First-principles data

At the DFT (PBE) level, SnSiO4 in P2 (+1% biaxial strain in the (001) plane) shows a longest distance from Si to its first shell of neighbours of 1.653 Å and a strain normal to the (001) plane of -0.501 %. At the r2SCAN meta-GGA level, La2FeAlO6 in Fm-3m shows a magnetic moment of 0.3 μB per atom. At the DFT (PBEsol) level, Ge3Si5 in Cm, No. 8 shows a lattice constant a of 12.93 Å, a lattice constant b of 3.905 Å, a lattice constant c of 6.748 Å, a density of 3.547 g/cm³, a mean distance to the nearest neighbour of 2.372 Å and a β of the conventional cell of 100.1 °. According to PET-MAD-S 1.6 (machine-learned potential), ScMgS2I in I-4m2, No. 119 has a shear modulus (Hill average) of 17.38 GPa, a Young's modulus (Hill average) of 46.94 GPa, an elastic constant C11 of 65.47 GPa, an elastic constant C12 of 37.77 GPa, an elastic constant C13 of 44.94 GPa and an elastic constant C33 of 96.44 GPa.